amorphous InGaZnO4, In atom (neighbours O at 2.14, 2.14, 2.15, 2.17 and 2.25 Å; nearest metal In at 3.19 Å; 4.31 Å from the defect) at an O vacancy holding one H (charge 0; as H on metal; the missing O was bonded to 1 In, 1 Ga and 1 Zn; nearest metals Ga at 1.8 Å, In at 2.0 Å, Zn at 2.5 Å, Zn at 2.8 Å and Ga at 3.6 Å) | DFT-r2SCAN (remark: a learned potential made the glass; it may ionize in a larger cell; this form is never the stable one in HSE06) | s-projected atomic spin population (PAW sphere): 0.003 electrons | p contribution to the atom's net spin in its projector augmented-wave (PAW) sphere: 0.001 electrons | d contribution to the atomic spin moment inside the PAW sphere: 0.000 electrons